{"formula": "B-type scandia", "case": "-1.5% uniaxial strain along [001]", "xc": "DFT-r2SCAN", "unit-cell parameter a [Å]": 13.33, "b [Å]": 3.197, "c-axis length [Å]": 7.876, "volumetric mass density [g/cm³]": 4.162, "average nearest-neighbor distance ⟨d_NN⟩ [Å]": 2.069, "shortest bond length from O to its first coordination sphere [Å]": 2.025, "lab value": "unstrained Sc2O3 (monoclinic, C2/m): density 4.163 g/cm³"}
{"formula": "Ga1 In1 O7 Zn4", "sg": "P63/mmc", "case": "+1% uniaxial strain along [1-100]", "xc": "DFT-r2SCAN", "strain averaged over the two transverse directions [%]": -0.349}
{"formula": "Ge1 In4 S3", "sg": "I4/mmm", "xc": "PET-MAD-S 1.6 (machine-learned potential)", "formation energy [eV/atom]": -0.46}
{"formula": "Bi1 Na2 Se1 Te3 Y1", "sg": "Pm", "xc": "r2SCAN+D3(BJ)-ATM", "orientationally averaged effective hole mass (harmonic average) [mₑ]": 0.641, "E_mix (ref. Na2YBiSe4 and Na2YBiTe4, both P2/m) [meV/atom]": 5.374}
{"formula": "In1 Sn1", "sg": "P4/mmm", "case": "at 3 GPa", "xc": "DFT-PBEsol", "density of electronic states g(E) within roughly 0.2 eV on either side of the Fermi level [states/eV per atom]": 0.483, "average band velocity magnitude at E_F [10⁵ m/s]": 12.10}
{"formula": "Ca2 Se3", "sg": "I41md", "xc": "DFT-HSE06", "formation energy [eV/atom]": -1.58}
{"formula": "antiperovskite Sr3SnO", "xc": "PET-OMAD-S (machine-learned potential)", "Voigt-Reuss-Hill Poisson ratio ν_VRH": 0.200, "longitudinal wave velocity of the polycrystalline aggregate [km s⁻¹]": 4.375, "transverse sound velocity v_t of the polycrystalline aggregate [km s⁻¹]": 2.678, "Debye characteristic temperature from elastic data [K]": 295.7}
{"formula": "Cd1 Mg2 Se1 Te2", "sg": "I-4m2", "xc": "DFT-r2SCAN", "orientationally averaged effective hole mass (harmonic average) [mₑ]": 0.406}
{"formula": "Cl1 F5 Sn2", "sg": "I4mm", "case": "on the lattice of Pb2ClF5", "xc": "SCAN0", "calculated band gap [eV]": 5.29}
{"formula": "Be3 Hg1 S3 Se1", "sg": "R3m", "xc": "DFT-HSE06", "calculated lowest direct band-gap energy E_dir [eV]": 1.128}
{"formula": "Ge2 Hg1 Ni1 Y1", "sg": "I-4m2", "case": "+1.5% biaxial strain in the (001) plane", "xc": "DFT-r2SCAN", "unit-cell parameter a [Å]": 4.200, "c-axis length [Å]": 10.69, "volumetric mass density [g/cm³]": 8.691, "average nearest-neighbor distance ⟨d_NN⟩ [Å]": 2.633, "shortest bond length from Hg to its first coordination sphere [Å]": 2.559, "distance from Hg to its farthest first-shell neighbor [Å]": 2.559}
{"formula": "Ge1 Y1 Zr1", "sg": "P4/nmm", "xc": "DFT-PBEsol", "density of electronic states g(E) within roughly 0.2 eV on either side of the Fermi level [states/eV per atom]": 0.899, "G_VRH [GPa]": 45.88, "VRH Young's modulus [GPa]": 117.4, "c11 [GPa]": 131.2, "c12 [GPa]": 77.28, "c13 [GPa]": 49.28}